Simulation summary

According to r2SCAN+rVV10, the reaction O-Ni(iPr-amd)* + H2O + H2O → O-Ni(OH)* + HiPr-amd + H2O (co-reactant's ligand exchange; following O-H* + Ni(iPr-amd)2 → O-Ni(iPr-amd)* + HiPr-amd; the grafted Ni is bonded to one O and one OH of the surface; iPr-amd = N,N'-diisopropylacetamidinato) on α-cristobalite SiO2(101) with single silanols (one OH per surface Si) at 4.9 per nm² (1.63 nm² supercell) (remark: this method missed its lab check on barriers; a higher saddle may lie on the way; a spin crossing wasn't calculated; the reference surface isn't in its lowest form; the reference surface relaxed to a lower form) has an activation energy from the adsorbed state of 0.74 eV, a transition-state energy relative to the separated reactants of -1.07 eV, a reverse barrier height with respect to the products in their adsorbed state of 0.37 eV and an overall reaction barrier, maximum energy rise from any state to a subsequent state, including product desorption of 2.46 eV.